amorphous Hf2Si2O5N2, one triplet O2 molecule, at one cell's bottleneck, in a ring of 6 Si, 4 N and 2 O atoms, centred 2.14 Å from the nearest atom of the undisturbed glass, closest contact O to O 2.30 Å, at the transition state
functional: r2SCAN+rVV10
remark: a learned potential made the glass; the search can miss sites where the gas takes an electron or reacts; for the intact gas, which may also react with the glass
harmonic wavenumber of the guest with the glass held still (highest mode): 1560 cm-1
harmonic wavenumber of the guest with the glass held still (2nd highest mode): 330 cm-1
harmonic wavenumber of the guest with the glass held still (3rd highest mode): 320 cm-1
harmonic wavenumber of the guest with the glass held still (4th highest mode): 290 cm-1
harmonic wavenumber of the guest with the glass held still (5th highest mode): 160 cm-1